HSE06 ΔSCF on r2SCAN geometries gives a Zn atom (with a share of the trapped electrons; neighbours O at 1.99, 2.02 and 2.02 Å; nearest metal Ga at 2.62 Å; 1.97 Å from the defect) at an O vacancy holding one H (charge -1; as H on metal; the missing O was bonded to 1 Ga and 3 Zn; nearest metals Ga at 1.5 Å, Zn at 1.7 Å, Zn at 1.8 Å, Zn at 2.0 Å and Ga at 3.3 Å) in amorphous Ga-Zn oxide (Ga:Zn = 1:1) (remark: not checked against measurements; a learned potential made the glass; metals trap two of the electrons, and in HSE06 such forms are almost never as stable as charge +1; without the cell's charged background, about 0.2 eV higher per unit of positive charge) a core-level Zn 2p binding-energy shift (relative to its element's mean in the defect-free film) of 0.29 eV.
HSE06 ΔSCF on r2SCAN geometries gives a Zn atom (neighbours O at 1.95, 2.01 and 2.04 Å; H at 1.59 Å; nearest metal Zn at 2.71 Å; 1.59 Å from the defect) at interstitial H (charge -1; as H on metal; nearest metals Zn at 1.6 Å, Zn at 2.0 Å, In at 2.7 Å, Ga at 2.8 Å and Zn at 3.1 Å) in a-InGaZnO4 (cooling rate 270 K/ps) (remark: not checked against measurements; a learned potential made the glass; usually not the lowest form at this charge; includes a lasting rearrangement of the glass; without the cell's charged background, about 0.2 eV higher per unit of positive charge) a core-level Zn 2p binding-energy shift (relative to its element's mean in the defect-free film) of -0.21 eV.
LAK ΔSCF on r2SCAN geometries gives a Zn atom (with a share of the trapped electrons; neighbours O at 1.96 and 1.96 Å; nearest metal Zn at 2.47 Å; 1.36 Å from the defect) at an O vacancy (charge 0; the missing O was bonded to 4 Zn; nearest metals Zn at 1.4 Å, Zn at 1.7 Å, Zn at 2.1 Å, Zn at 2.5 Å and Zn at 3.6 Å) in amorphous indium zinc oxide with an atomic In:Zn ratio of 1:5 (remark: not checked against measurements; a learned potential made the glass) a core-level Zn 2p binding-energy shift (relative to its element's mean in the defect-free film) of 0.73 eV.
r2SCAN ΔSCF gives a Zn atom (neighbours O at 1.93, 1.95, 1.97 and 2.16 Å; nearest metal Zn at 2.98 Å; 2.23 Å from the defect) at interstitial H (charge +1; as a hydroxyl; nearest metals Zn at 2.2 Å, Zn at 2.3 Å, In at 2.7 Å, In at 2.8 Å and Zn at 2.9 Å) in amorphous indium zinc oxide with an atomic In:Zn ratio of 1:3 (remark: not checked against measurements; a learned potential made the glass; without the cell's charged background, about 0.2 eV higher per unit of positive charge) a core-level Zn 2p binding-energy shift (relative to its element's mean in the defect-free film) of 0.12 eV.
HSE06 ΔSCF on r2SCAN geometries predicts that the nearest metal to an H on metal at interstitial H (charge -1) in amorphous gallium zinc oxide with an atomic Ga:Zn ratio of 1:5 (remark: not checked against measurements; a learned potential made the glass; without the cell's charged background, about 0.2 eV higher per unit of positive charge; some sites include a lasting rearrangement of the glass; most sites probably have a lower form) has a core-level Zn 2p binding-energy shift (relative to its element's mean in the defect-free film, mean over 7 sites where that is Zn) of 0.16 eV, a core-level Zn 2p binding-energy shift (relative to its element's mean in the defect-free film, lowest of 7 sites where that is Zn) of -0.15 eV and a core-level Zn 2p binding-energy shift (relative to its element's mean in the defect-free film, highest of 7 sites where that is Zn) of 0.45 eV.
r2SCAN ΔSCF predicts that a Zn atom (neighbours O at 1.89, 1.90 and 2.06 Å; H at 1.71 Å; nearest metal Zn at 3.08 Å; 1.71 Å from the defect) at an O vacancy holding one H (charge +1; as H on metal; the missing O was bonded to 2 In and 2 Zn; nearest metals Zn at 1.8 Å, In at 2.1 Å, In at 2.3 Å, Zn at 2.5 Å and In at 3.1 Å) in a-InGaZnO (In:Ga:Zn = 1:1:2) (remark: not checked against measurements; a learned potential made the glass; without the cell's charged background, about 0.2 eV higher per unit of positive charge) has a core-level Zn 2p binding-energy shift (relative to its element's mean in the defect-free film) of 0.29 eV.
HSE06 ΔSCF on r2SCAN geometries gives a Zn atom (neighbours O at 1.88, 1.92 and 1.95 Å; H at 1.67 Å; nearest metal Zn at 2.96 Å; 1.67 Å from the defect) at interstitial H (charge -1; as H on metal; nearest metals Zn at 1.7 Å, In at 1.8 Å, In at 3.1 Å, Zn at 3.1 Å and In at 3.3 Å) in amorphous In-Zn oxide (In:Zn = 1:1) (remark: not checked against measurements; a learned potential made the glass; usually not the lowest form at this charge; includes a lasting rearrangement of the glass; without the cell's charged background, about 0.2 eV higher per unit of positive charge) a core-level Zn 2p binding-energy shift (relative to its element's mean in the defect-free film) of -0.24 eV.
HSE06 ΔSCF on r2SCAN geometries gives a Zn atom (neighbours O at 1.99, 2.02 and 2.04 Å; H at 1.62 Å; nearest metal In at 2.90 Å; 1.62 Å from the defect) at an O vacancy holding one H (charge +1; as H on metal; the missing O was bonded to 3 In and 1 Zn; nearest metals Zn at 1.8 Å, In at 2.1 Å, In at 2.3 Å, In at 2.6 Å and In at 3.4 Å) in amorphous In-Zn oxide (In:Zn = 2:1) (remark: not checked against measurements; a learned potential made the glass; without the cell's charged background, about 0.2 eV higher per unit of positive charge) a core-level Zn 2p binding-energy shift (relative to its element's mean in the defect-free film) of 0.33 eV.
r2SCAN ΔSCF predicts that a vacancy of O next to interstitial H in wurtzite ZnO (space group P63mc) (charge +1, atom: Zn with 3 O at 1.91 Å, 2.3 Å from the defect) (remark: such values missed their lab check, which had only other elements; the H fills the vacancy) has a core-level Zn 2p binding-energy shift (relative to the perfect crystal) of 1.17 eV, an initial-state part of the Zn 2p shift (relative to the perfect crystal) of 1.35 eV and a final-state (screening) part of the Zn 2p shift (relative to the perfect crystal) of -0.18 eV.
HSE06 ΔSCF predicts that a Zn atom (bonded to 4 O at 1.89 to 2.14 Å; 2.4 Å from the defect's centre; 6.8 Å into the amorphous InGaZnO4 from the interface) at an O vacancy (charge +2; 6.5 Å into the amorphous InGaZnO4 from the interface) in a stack of amorphous HfO2 on amorphous InGaZnO4 (remark: atoms' shifts narrowly missed their lab check; one small model of the interface) has a core-level Zn 2p binding-energy shift (relative to the mean line inside the amorphous InGaZnO4 without the defect) of 1.04 eV.
LAK ΔSCF on r2SCAN geometries gives a Zn atom (neighbours O at 1.96, 2.00 and 2.00 Å; H at 1.69 and 2.07 Å; nearest metal Ga at 2.94 Å; 1.69 Å from the defect) at an O vacancy holding two H (charge 0; as two H on metals; the missing O was bonded to 1 In, 1 Ga and 2 Zn; nearest metals Zn at 1.7 Å, Ga at 1.9 Å, Zn at 2.3 Å, In at 2.4 Å and Zn at 3.5 Å) in a-InGaZnO (In:Ga:Zn = 1:3:2) (remark: not checked against measurements; a learned potential made the glass) a core-level Zn 2p binding-energy shift (relative to its element's mean in the defect-free film) of -0.12 eV.
r2SCAN ΔSCF predicts that a Zn atom (neighbours O at 1.92, 1.96 and 1.98 Å; H at 1.74 Å; nearest metal Zn at 2.80 Å; 1.74 Å from the defect) at an O vacancy holding one H (charge +1; as H on metal; the missing O was bonded to 4 Zn; nearest metals Zn at 2.0 Å, Zn at 2.0 Å, Zn at 2.0 Å, Zn at 3.0 Å and Zn at 3.4 Å) in a-InGaZnO (In:Ga:Zn = 1:1:4) (remark: not checked against measurements; a learned potential made the glass; without the cell's charged background, about 0.2 eV higher per unit of positive charge) has a core-level Zn 2p binding-energy shift (relative to its element's mean in the defect-free film) of 0.32 eV.